DFT-PBE run on HfSSe (P3m1), 2D form, number of layers: 2 (remark: doubtful) finished: electron affinity = 5.2 eV
HSEsol run on HgMgSeTe (R3m), neutral magnesium-on-tellurium antisite defect, supercell size: 28 atoms (remark: doubtful) finished: net spin moment of the cell = 2 μB
DFT-PBEsol run on thorium oxide sulfide (ThOS) (P4/nmm), (100) surface, slab thickness = 3.9 Å finished: electron affinity = 3.3 eV
DFT (r2SCAN) run on Hf2S5Se3Zr2 (Cm), 2D form, 1L finished: hole mass (harmonic mean over directions) = 0.221 m_e
PBE+D3(BJ) run on carbon dioxide (CO2) (P3121), (0001) surface, slab thickness = 7.7 Å (remark: doubtful: it includes the strain energy of another functional's geometry) finished: surface energy = -0.9 J/m2
PET-OMAD-S (machine-learned potential) run on Ge2N2O (Cmc21), (010) surface, slab thickness = 8.8 Å finished: surface energy = 1.6 J/m2
DFT-PBE run on SSeTa4, bromine at the sulfur position in a sheet, 1-in-4 replacement (remark: doubtful) finished: work function = 3.7 eV
DFT (r2SCAN) run on Ge3SSeTe (P3m1) (remark: doubtful: it includes the strain energy of another functional's geometry) finished: energy of formation = -0.1 eV/atom
hybrid DFT (HSE06) run on wurtzite zinc(II) sulfide (P63mc), (11-20) surface, slab thickness = 7.6 Å finished: ionization energy = 6.9 eV; vs expt.: ZnS (phase not stated): ionisation energy 7.5 eV
DFT-PBEsol run on YInH6O6 (P-6) finished: highest zone-centre vibration of the computed cell = 3637 cm⁻¹
DFT-PBEsol run on AlGaP2 (R3m), (11-20) surface, slab thickness = 9.6 Å finished: ionization energy = 5.5 eV
r²SCAN+SOC run on TaNb4N5 (P-6m2) (remark: doubtful: it includes the strain energy of another functional's geometry) finished: energy of formation = -1.3 eV/atom